Calculations on face-centered cubic Ag (111) deposited on skutterudite CoSb₃ (110) with r2SCAN+rVV10 yield a shortest distance across of 2.51 Å.
With r2SCAN+rVV10, we obtain for cubic CaF₂ (110) deposited on trigonal SrSb₂O₆ (11-20) a work of separation of 0.903 J/m², a shortest distance across of 2.00 Å and an interface dipole of -1.90 eV.
Calculations on a trigonal MgI₂ (0001)/α-Li₂O (111) junction with r2SCAN+rVV10 with HSE06 band edges yield a valence offset (film less substrate) of -1.78 eV and a conduction offset (film less substrate) of -4.30 eV.
With r2SCAN+rVV10, we obtain for cubic Li₂S (110) deposited on chalcopyrite CaGeN₂ (001), lattice match 2 a work of separation of 1.06 J/m², a shortest distance across of 1.78 Å and an interface dipole of 0.322 eV.
With r²SCAN, we obtain for a (100)-oriented surface of Zr₃P (space group I-4, no. 82) a work function of 3.35 eV.
Calculations on Ti2WIn (space group Fm-3m) with r²SCAN yield a shear modulus of 52 GPa and a Young's modulus of 141 GPa.
With r2SCAN+rVV10, we obtain for cubic SrO (100) deposited on orthorhombic Rb₂PtS₂ (001) a work of separation of 0.416 J/m², a shortest distance across of 2.71 Å and an interface dipole of 1.10 eV.
Calculations on Fm-3m NaF(100) on P4/mmm K2PdCl4(111), fit 2 with r2SCAN+rVV10 with HSE06 band edges yield a valence offset (film less substrate) of -2.01 eV and a conduction offset (film less substrate) of 3.78 eV.
With r2SCAN+rVV10 with HSE06 band edges, we obtain for α-Co₂Si (001) on top of hexagonal AlN (11-20) (remark: this method failed a lab check: a barrier's change between two metals on one substrate) an electron barrier of 2.82 eV and a hole barrier of 2.83 eV.
With r2SCAN+rVV10 with HSE06 band edges, we obtain for Co (0001) bonded to Sr-ended SrZrO₃ (101) (orthorhombic perovskite type) an electron barrier of 1.64 eV.
Calculations on Fm-3m Pb(111) on P6/mmm YGa2(0001) with r2SCAN+rVV10 yield a work of separation of 1.89 J/m², a shortest distance across of 3.08 Å and a contact potential of 0.0103 eV.
With r2SCAN+rVV10, we obtain for cubic BN (110) deposited on rhombohedral B (11-20) a work of separation of 1.55 J/m², a shortest distance across of 1.60 Å and an interface dipole of -1.11 eV.
Calculations on P4mm BaTiO3(110) on F-43m ZnSe(110) with r2SCAN+rVV10 with HSE06 band edges yield a valence offset (film less substrate) of -2.60 eV and a conduction offset (film less substrate) of -1.65 eV.
Calculations on an In₀.₅₆₂₅Ga₀.₄₃₇₅As/In₀.₃₁₂₅Al₀.₆₈₇₅As₀.₈₇₅P₀.₁₂₅ heterostructure on InP(001) with HSE06 + spin-orbit coupling yield a hole barrier from the first layer into the second of 0.331 eV and a calculated first layer's gap of 0.601 eV.
With a dielectric-dependent hybrid + spin-orbit coupling, we obtain for a β-Al₀.₂₅In₀.₂₅Ga₁.₅O₃/β-AlIn₀.₅Ga₀.₅O₃ heterostructure on β-Al₀.₂₅In₀.₂₅Ga₁.₅O₃(−201) (remark: this method failed a lab check: barrier for holes) a hole barrier from the first layer into the second of -0.0632 eV.
Calculations on fcc Cu (111) deposited on rock-salt ThGe (100) with r2SCAN+rVV10 yield a work of separation of 2.47 J/m², a shortest distance across of 2.44 Å and a contact potential of 1.10 eV.
Calculations on a cubic CdS (110)/rhombohedral Ba₃W₂O₉ (01-12) junction with r2SCAN+rVV10 with HSE06 band edges yield a valence offset (film less substrate) of 1.47 eV and a conduction offset (film less substrate) of -1.34 eV.
Calculations on B1 NaI (110) deposited on chalcopyrite-type ZnSnSb₂ (110), lattice match 2 with r2SCAN+rVV10 yield a work of separation of 0.503 J/m², a shortest distance across of 3.00 Å and an interface dipole of -0.881 eV.
With r2SCAN+rVV10, we obtain for Fm-3m PbF2(111) on Fd-3m Ge(111) a work of separation of 0.492 J/m², a shortest distance across of 3.25 Å and an interface dipole of 0.278 eV.
Calculations on P42/nmc ZrO2(001) on 4H SiC(11-20) with r2SCAN+rVV10 with HSE06 band edges yield a valence offset (film less substrate) of -2.97 eV and a conduction offset (film less substrate) of -0.419 eV.
With HSE06 with spin-orbit coupling where it matters, over all directions, we obtain for InAlN₂ (space group Pna2₁, no. 33) a mean electron effective mass of 0.24 electron masses.
Calculations on a tetragonal SnO₂ (101)/rhombohedral Ba₃W₂O₉ (11-20) junction with r2SCAN+rVV10 with HSE06 band edges yield a valence offset (film less substrate) of -0.447 eV and a conduction offset (film less substrate) of -2.52 eV.
Calculations on cubic BaS (100) deposited on cubic RbCl (100) with r2SCAN+rVV10 yield a work of separation of 0.572 J/m², a shortest distance across of 3.23 Å and an interface dipole of 0.650 eV.
Calculations on the amorphous AlYO₃–GaN interface with r2SCAN with hybrid band edges (remark: a learned potential made the glass; this method failed a lab check: barrier for electrons) yield an electron barrier of 1.88 eV.
Calculations on Fm-3m ScSe(100) on Fm-3m LiBr(100) with r2SCAN+rVV10 (remark: this method failed a lab check: work of separation) yield a work of separation of 0.695 J/m².
Calculations on B1 LiF (100) deposited on cubic SrZrO₃ (100) with r2SCAN+rVV10 yield a work of separation of 1.22 J/m², a shortest distance across of 2.22 Å and an interface dipole of 0.295 eV.
With r2SCAN+rVV10 with HSE06 band edges, we obtain for a cubic NaCl (100)/rhombohedral Ba₂NF (10-14) junction a valence offset (film less substrate) of -4.09 eV and a conduction offset (film less substrate) of 0.760 eV.
With r2SCAN+rVV10, we obtain for cubic PbTe (100) deposited on orthorhombic Cd₂GeAs₄ (001) a work of separation of 0.376 J/m², a shortest distance across of 3.01 Å and an interface dipole of -0.422 eV.
Calculations on a tetragonal BPO₄ (100)/tetragonal BaAl₂Te₄ (100) junction with r2SCAN+rVV10 with HSE06 band edges yield a valence offset (film less substrate) of -6.53 eV and a conduction offset (film less substrate) of 1.09 eV.
With r2SCAN+rVV10, we obtain for cubic SrF₂ (111) deposited on orthorhombic Sr₂PdO₃ (001) a work of separation of 0.701 J/m², a shortest distance across of 2.51 Å and an interface dipole of 0.870 eV.
With a dielectric-dependent hybrid + spin-orbit coupling, we obtain for a NaSbO₃/BiGaO₃ heterostructure on NdGaO₃(001) a hole barrier from the first layer into the second of -1.81 eV, a calculated first layer's gap of 3.60 eV and a calculated second layer's gap of 3.33 eV.
Calculations on Fm-3m TiN(100) on Fm-3m Rb2O(100) with r2SCAN+rVV10 with HSE06 band edges (remark: this method failed a lab check: a barrier's change between two metals on one substrate) yield an electron barrier of 2.08 eV and a hole barrier of 0.663 eV.